DFT results

HfZr (No. 164) / DFT (r2SCAN) (remark: doubtful: it includes the strain energy of another functional's geometry) / mixing enthalpy (reference states: Zr and Hf, both in space group P6/mmm) -1.278 meV atom⁻¹